Computed values

zincblende CdSe in F-43m, cubic, at 6 GPa by DFT (r2SCAN) (remark: without LO-TO splitting) -> maximum zone-center phonon frequency (no LO-TO splitting) 192 cm^-1; vs lab value: CdSe (zincblende, F-43m) at ambient pressure: zone-centre TO phonon 169 cm⁻¹ (300 K)
InSbTe3, freestanding sheet, both in-plane lattice constants changed by -1.5% by DFT-PBEsol -> calculated minimum direct energy gap 1.006 eV
MgPbSSe in R3m, rhombohedral by revPBE (remark: doubtful: it includes the strain energy of another functional's geometry) -> formation energy -0.91 eV/atom
YPb2TaO6 in Amm2, orthorhombic by PBE0 -> calculated electronic band gap 4.57 eV